compound, space group, system, theory, remark, result
Au3Ag4, Immm, -, EAM (force field), without LO-TO splitting, highest-frequency Γ mode without LO–TO splitting 163 1/cm
K3ReC4N4O2, No. 2, "neutral antisite nitrogen on the carbon sublattice (NC) (site 1 of 2), relative to the pure elements, supercell of 28 atoms", HSE, -, energy of formation 0.71 eV
LaAlTe2, Pm, "P substituting for Te (next to 1 Al), 1 in 12", r²SCAN, -, unit-cell edge length a 4.447 angstrom; b lattice parameter 4.383 angstrom; c-axis length 6.347 angstrom; mean dopant–nearest-neighbour distance 2.359 angstrom; relative variation of the volume per atom -2.448 %
InGaAl3P5, Cm, "neutral P vacancy (site 4 of 5), 30-atom cell", r²SCAN, -, computed largest Eg near the Fermi energy 0.411 eV; computed energy of the lowest unoccupied state relative to the highest occupied state 0.000 eV